Calculations on an As-on-Ge substitution (site 1 of 2) in ordered Y₄Ge₂.₅Sn₀.₅ (No. 82) (1 in every 10 substituted) with LDA yield a density of states within about 0.4 eV of the Fermi level of 0.553 states/eV per atom. Calculations on a Cu-on-Ir substitution in Mg₄IrZn (No. 140) (1 in every 8 substituted) with PBEsol yield a density of states within about 0.4 eV of the Fermi level of 0.407 states/eV per atom. Calculations on Se substituting for Te (site 2 of 3) in HfPd2Te6 (P-3m1) (1 in 24) with r²SCAN+D3(BJ) yield a density of states within about 0.4 eV of the Fermi level of 0.462 states/eV per atom. With PBEsol, we obtain for HfTi₂N₃ (No. 2) a density of states within about 0.4 eV of the Fermi level of 0.401 states/eV per atom.